Computed values

Within r2SCAN+rVV10, a (001)-oriented tetragonal Ir2CsP2 surface in I4/mmm is found to have a work function of 1.61 eV. Within r2SCAN, a (110)-oriented B2 thorium monoantimonide surface is found to have a work function of 3.51 eV. Within r2SCAN, a (10-11)-oriented hexagonal GaAu2Mg surface in P6_3/mmc is found to have a work function of 3.99 eV. a (100)-oriented orthorhombic platinum digermanide surface in Pnnm was studied in r2SCAN, where its work function equals 4.65 eV. The (001) surface of Ir5In2Ga4 in I4/mmm was studied in r2SCAN, where its work function equals 4.82 eV. Within PBE, the (331) surface of TlS in Fm-3m is found to have a work function of 4.41 eV. Within r2SCAN, the (111) surface of ZrAu2Zn in Fm-3m is found to have a work function of 4.62 eV. Within r2SCAN+rVV10, the (010) surface of MoGeB in Cmcm is found to have a work function of 4.95 eV. Within r2SCAN+rVV10, a (103)-oriented tetragonal Zn2Pt2Cs surface in I4/mmm is found to have a work function of 3.06 eV. Within r2SCAN, a (310)-oriented cubic Al12Os surface in Im-3 is found to have a work function of 4.27 eV. Within r2SCAN, a (10-1)-oriented monoclinic TlPdRa surface in C2/m is found to have a work function of 2.21 eV. Within r2SCAN+rVV10, a (150)-oriented orthorhombic InSr2N surface in Cmcm is found to have a work function of 2.80 eV. a (110)-oriented cubic TlAuAc surface in F-43m was studied in r2SCAN, where its work function equals 3.02 eV. Within r2SCAN, a (101)-oriented orthorhombic palladium disulfide surface in Pnnm is found to have a work function of 5.12 eV. Within PBE, a (001)-oriented tetragonal AlRbSi surface in P4/nmm is found to have a work function of 1.45 eV. The (210) surface of LaIr in Pm-3m was studied in PBE, where its work function equals 2.89 eV. Within r2SCAN, a (101)-oriented marcasite-type osmium dinitride surface is found to have a work function of 4.11 eV. a (0001)-oriented rhombohedral Cu2RbSi surface in R-3m was studied in r2SCAN+rVV10, where its work function equals 1.78 eV. Within r2SCAN, a (10-11)-oriented rhombohedral BiPd3Cs2 surface in R-3m is found to have a work function of 1.65 eV. Within r2SCAN+rVV10, a (110)-oriented cubic Rh3LaB surface in Pm-3m is found to have a work function of 3.43 eV. Within PBE, a (110)-oriented C15 Laves phase Rh2Ce surface is found to have a work function of 3.27 eV. Within r2SCAN, a (110)-oriented tetragonal CoLaSi3 surface in I4mm (no spin) is found to have a work function of 3.92 eV. a (111)-oriented beta-thorium diarsenide surface was studied in r2SCAN, where its work function equals 3.86 eV. Within r2SCAN, the (0001) surface of tetradymite-type Hf2PTe2 in R-3m is found to have a work function of 5.00 eV.